Crystal & Symmetry & Functional & Result \\
\hline
Ti3TaGa2N2 & #156 & rev-vdW-DF2 & density of states within about 0.2 eV of the Fermi level 0.466 states/eV per atom \\
TlGa2AlAs4 & I-42m & GFN1-xTB (tight binding) & bulk modulus 49 GPa \\